Calculated properties

NiW (P4/mmm), (110) surface, 11.2 Å film
functional: r²SCAN
remark: doubtful
electronic DOS in a window of about ±0.2 eV centered on the Fermi energy: 0.848 states/eV per atom

(1 0 0)-oriented LaAl₄ surface (I4/mmm), 6.5 Å film
functional: GGA-PBE
remark: doubtful
electronic DOS in a window of about ±0.2 eV centered on the Fermi energy: 0.349 states/eV per atom

NbSTe (R3m), 2D sheet, 2 layers
functional: LDA (VWN)
remark: doubtful: the k-mesh, or the interpolation on it, may be too coarse
electronic DOS in a window of about ±0.2 eV centered on the Fermi energy: 1.089 states/eV per atom

VMn (Pm-3m)
functional: GGA-PBE
electronic DOS in a window of about ±0.2 eV centered on the Fermi energy: 0.340 states/eV per atom
average vF: 5.282 10⁵ m/s

ordered Mg₀.₂₅Cd₀.₇₅, (111)-oriented film, about 10 Å thick
functional: GGA-PBEsol
electronic DOS in a window of about ±0.2 eV centered on the Fermi energy: 0.448 states/eV per atom

MnP-type chromium phosphide
functional: r²SCAN
electronic DOS in a window of about ±0.2 eV centered on the Fermi energy: 0.734 states/eV per atom

(0 0 1)-oriented B20 RhSn surface, 7.7 Å film
functional: GGA-PBEsol
electronic DOS in a window of about ±0.2 eV centered on the Fermi energy: 0.612 states/eV per atom

(112̄0)-oriented TiTaCN surface (R3m), 6.1 Å film
functional: r²SCAN
electronic DOS in a window of about ±0.2 eV centered on the Fermi energy: 0.390 states/eV per atom

(0 1 0)-oriented Ti₂HfCN₂ surface (Immm), 4.4 Å film
functional: r²SCAN
electronic DOS in a window of about ±0.2 eV centered on the Fermi energy: 0.452 states/eV per atom

NbC (P63/mmc), (11-20) surface, 7.8 Å film
functional: GGA-PBE
electronic DOS in a window of about ±0.2 eV centered on the Fermi energy: 0.412 states/eV per atom

hexagonal gallium telluride (P6₃/mmc)
functional: vdW-DF-cx
remark: doubtful
electronic DOS in a window of about ±0.2 eV centered on the Fermi energy: 0.020 states/eV per atom

(1 1 1)-oriented L12 LaPd₃ surface (Pm3̄m), 9.6 Å film
functional: optB88-vdW
electronic DOS in a window of about ±0.2 eV centered on the Fermi energy: 0.357 states/eV per atom

ordered Hf₀.₅Ti₀.₅N (P4/mmm)
functional: rev-vdW-DF2
electronic DOS in a window of about ±0.2 eV centered on the Fermi energy: 0.416 states/eV per atom
average vF: 7.230 10⁵ m/s

Ca₂AgSi, (010)-oriented film, about 8 Å thick (on the ordered crystal's own axes), with Au for the outermost Ag
functional: LDA
electronic DOS in a window of about ±0.2 eV centered on the Fermi energy: 0.491 states/eV per atom

TiIrSi₂ (Pmn2₁)
functional: GGA-PBE
electronic DOS in a window of about ±0.2 eV centered on the Fermi energy: 0.532 states/eV per atom

(112̄0)-oriented ordered Ta₀.₅Nb₀.₅C surface (P6̄m2), 5.5 Å film
functional: PBE+SOC
remark: doubtful
electronic DOS in a window of about ±0.2 eV centered on the Fermi energy: 0.265 states/eV per atom

molybdenum digermanide, (001)-oriented film, about 12 Å thick
functional: GGA-PBE
electronic DOS in a window of about ±0.2 eV centered on the Fermi energy: 0.650 states/eV per atom

(112̄0)-oriented PdAgCuIn surface (P3m1), 7.6 Å film
functional: GGA-PBE
remark: doubtful
electronic DOS in a window of about ±0.2 eV centered on the Fermi energy: 0.419 states/eV per atom

AgCuIn₄, (100)-oriented film, about 10 Å thick, with Pd for the outermost In
functional: GGA-PBEsol
remark: doubtful
electronic DOS in a window of about ±0.2 eV centered on the Fermi energy: 0.289 states/eV per atom

(0 1 0)-oriented marcasite-type sodium superoxide surface, 8.3 Å film
functional: GGA-PBEsol
electronic DOS in a window of about ±0.2 eV centered on the Fermi energy: 1.163 states/eV per atom

(1 0 0)-oriented CoNiSi₄ surface (C2/m), 18.7 Å film
functional: LDA
electronic DOS in a window of about ±0.2 eV centered on the Fermi energy: 0.215 states/eV per atom

HfTiC2 (Pmmn), (010) surface, 6.8 Å film
functional: GGA-PBE
electronic DOS in a window of about ±0.2 eV centered on the Fermi energy: 0.177 states/eV per atom

(0001)-oriented CrSi2-type tantalum digermanide surface, 9.1 Å film
functional: GGA-PBE
electronic DOS in a window of about ±0.2 eV centered on the Fermi energy: 0.642 states/eV per atom

Ta2W (P4/mmm), (110) surface, 4.6 Å film
functional: GGA-PBE
electronic DOS in a window of about ±0.2 eV centered on the Fermi energy: 1.151 states/eV per atom